Simulation summary

[r2SCAN meta-GGA] Li2H4O2BrCl (P2_1/m) (remark: doubtful: it includes the strain energy of another functional's geometry): mixing energy relative to LiH2OCl and LiH2OBr in the Cmcm structure = 3.389 meV per atom